When a (110)-oriented ordered Cd₀.₇₅Zn₀.₂₅Te surface (space group P4̄3m, No. 215) is calculated with HSE06, as a correction to r2SCAN+rVV10, the IP (HSE06) is 5.70 eV and the EA (HSE06, most stable surface) is 3.87 eV.
When the (11-20) surface of SrBiMnFeO6 (space group R3) is calculated with HSE06, as a correction to r2SCAN+U+rVV10 (remark: a learned potential puts a cut that couldn't be used 0.21 J/m² lower), the IP (HSE06) is 7.01 eV and the EA (HSE06, most stable surface) is 4.51 eV.
When the (201) surface of BaTaO2N (space group P4/mmm) is calculated with HSE06, as a correction to r2SCAN+rVV10, the IP (HSE06) is 4.58 eV and the EA (HSE06, most stable surface) is 3.04 eV.
We ran HSE06, as a correction to r2SCAN+rVV10 on the (100) surface plane of cobalt aluminum oxide (CoAl₂O₄) (space group Fd3̄m, No. 227) and found that its IP (HSE06) is 5.47 eV and its EA (HSE06, most stable surface) is 0.38 eV.
When a (110)-oriented Cu1 In1 S1 Te1 surface (space group I2₁2₁2₁, No. 24) is calculated with HSE06, as a correction to r2SCAN+rVV10, the IP (HSE06) is 5.38 eV and the EA (HSE06) is 4.36 eV.
We ran HSE06, as a correction to r2SCAN+rVV10 on the (110) surface of CuGaSnS4 (space group I-4) and found that its IP (HSE06) is 6.51 eV and its EA (HSE06) is 4.20 eV.
When a (100)-oriented Ag2 Ge1 S2 Se1 surface (space group Cmc2₁, No. 36) is calculated with HSE06, as a correction to r2SCAN+rVV10, the IP (HSE06) is 6.00 eV and the EA (HSE06, most stable surface) is 4.41 eV.
We ran HSE06, as a correction to r2SCAN+rVV10 on the (0001) surface of Bi2Sn2S5 (space group P-3m1) and found that its IP (HSE06) is 5.86 eV and its EA (HSE06) is 5.12 eV.
We ran HSE06, as a correction to r2SCAN+rVV10 on the (310) surface of ZnCr2O4 (space group Fd-3m) (remark: about 1.5 eV less on a face of like energy) and found that its IP (HSE06) is 6.74 eV and its EA (HSE06, most stable surface) is 2.13 eV.
When the (001) surface of HfS3 (space group P21/m) is calculated with HSE06, as a correction to r2SCAN+rVV10, the IP (HSE06) is 6.44 eV and the EA (HSE06, most stable surface) is 4.57 eV.
When a (311)-oriented ordered Ge₀.₁₂₅Si₀.₈₇₅ surface (space group P4̄3m, No. 215) is calculated with HSE06, as a correction to r2SCAN+rVV10, the IP (HSE06) is 5.13 eV and the EA (HSE06, most stable surface) is 4.17 eV.
We ran HSE06, as a correction to r2SCAN+rVV10 on a (110)-oriented O2 Rb2 S1 Sn1 surface (space group Cmcm, No. 63) (atoms: as cut, against: Si) and found that its IP (HSE06) is 3.54 eV and its EA (HSE06) is 0.07 eV.
When the (100) surface plane of erbium indium fluoride (ErInF₆) (space group Fm3̄m, No. 225) is calculated with HSE06, as a correction to r2SCAN+rVV10 (remark: 4f levels left out), the IP (HSE06) is 12.40 eV and the EA (HSE06, most stable surface) is 4.13 eV.